Computed values

| crystal | space group | case | method | remark | result |
|---|---|---|---|---|---|
| (10$\bar{1}$0) Sc$_{3}$GaN$_{2}$ surface | P6$_{3}$/mmc | - | the study of a molecule's splitting in DFT (r2SCAN, on a path from the gas that only a learned potential relaxed) | on (10−10) | dissociative adsorption barrier of gas-phase H$_{2}$ (r2SCAN) 0 eV |
| geikielite (MgTiO$_{3}$) | - | (01$\bar{1}$2) surface plane | DFT-r2SCAN | on (01−12), next to Mg and O | dissociative adsorption barrier of gas-phase H$_{2}$ (r2SCAN) 0.503 eV; energy barrier for H$_{2}$ dissociation from the molecularly adsorbed state (r²SCAN) 0.65 eV; E$_{TS}$ for H$_{2}$ dissociation in r2SCAN 0.50 eV; final-state energy for H$_{2}$ dissociation onto adjacent sites (r2SCAN) 0.50 eV |
| (110) Cu$_{2}$CdGeTe$_{4}$ surface | I$\bar{4}$2m | - | DFT-r2SCAN | on (110), next to Cu | dissociative adsorption barrier of gas-phase H$_{2}$ (r2SCAN) 0.601 eV; energy barrier for H$_{2}$ dissociation from the molecularly adsorbed state (r²SCAN) 0.79 eV; E$_{TS}$ for H$_{2}$ dissociation in r2SCAN 0.60 eV |
| (101) MgHf$_{3}$N$_{4}$ surface | C2/m | - | DFT-r2SCAN | on (101), next to Hf and N | dissociative adsorption barrier of gas-phase H$_{2}$ (r2SCAN) 0.435 eV; energy barrier for H$_{2}$ dissociation from the molecularly adsorbed state (r²SCAN) 0.52 eV; E$_{TS}$ for H$_{2}$ dissociation in r2SCAN 0.43 eV; final-state energy for H$_{2}$ dissociation onto adjacent sites (r2SCAN) 0.01 eV |
| (301) Mg$_{8}$Tl surface | I4/mmm | - | DFT-r2SCAN | on (301), next to Mg | dissociative adsorption barrier of gas-phase H$_{2}$ (r2SCAN) 0.812 eV; final-state energy for H$_{2}$ dissociation onto adjacent sites (r2SCAN) -0.25 eV; E$_{TS}$ for H$_{2}$ dissociation in r2SCAN 0.81 eV |
| MnTh4O4Se5 | C2/m | (001) surface | DFT-r2SCAN | on (001), next to Se and Th | dissociative adsorption barrier of gas-phase H$_{2}$ (r2SCAN) 0.707 eV; energy barrier for H$_{2}$ dissociation from the molecularly adsorbed state (r²SCAN) 0.93 eV; E$_{TS}$ for H$_{2}$ dissociation in r2SCAN 0.71 eV; final-state energy for H$_{2}$ dissociation onto adjacent sites (r2SCAN) -0.29 eV |
| (110) Ta$_{3}$W$_{2}$ surface | I4/mmm | - | the study of a molecule's splitting in DFT (r2SCAN, on a path from the gas that only a learned potential relaxed) | on (110) | dissociative adsorption barrier of gas-phase H$_{2}$ (r2SCAN) 0 eV |
| (0001) KMg$_{3}$Al$_{8}$ surface | P3m1 | - | DFT-r2SCAN | on the first side of (0001), nearest to Al and Mg | dissociative adsorption barrier of gas-phase H$_{2}$ (r2SCAN) 0.663 eV; final-state energy for H$_{2}$ dissociation onto adjacent sites (r2SCAN) -0.02 eV; E$_{TS}$ for H$_{2}$ dissociation in r2SCAN 0.66 eV |
| (010) Mg$_{2}$HfIn$_{3}$ surface | Cmmm | - | DFT-r2SCAN | on (010), next to In and Mg | dissociative adsorption barrier of gas-phase H$_{2}$ (r2SCAN) 0.662 eV; final-state energy for H$_{2}$ dissociation onto adjacent sites (r2SCAN) 0.26 eV; E$_{TS}$ for H$_{2}$ dissociation in r2SCAN 0.66 eV |
| (31$\bar{1}$) Zr$_{4}$Al$_{2}$S surface | C2/m | - | the study of a molecule's splitting in DFT (r2SCAN, on a path from the gas that only a learned potential relaxed) | on (31−1) | dissociative adsorption barrier of gas-phase H$_{2}$ (r2SCAN) 0 eV |
| (31$\bar{1}$) Y$_{2}$Zr$_{2}$N$_{3}$ surface | C2/m | - | DFT-r2SCAN | on (31−1), next to Zr | dissociative adsorption barrier of gas-phase H$_{2}$ (r2SCAN) 0.026 eV |
| (10$\bar{1}$4) ScNbCN surface | R3m | - | DFT-r2SCAN | on the first side of (10−14), next to C and Sc | dissociative adsorption barrier of gas-phase H$_{2}$ (r2SCAN) 0.462 eV; energy barrier for H$_{2}$ dissociation from the molecularly adsorbed state (r²SCAN) 0.59 eV; E$_{TS}$ for H$_{2}$ dissociation in r2SCAN 0.46 eV; final-state energy for H$_{2}$ dissociation onto adjacent sites (r2SCAN) 0.33 eV |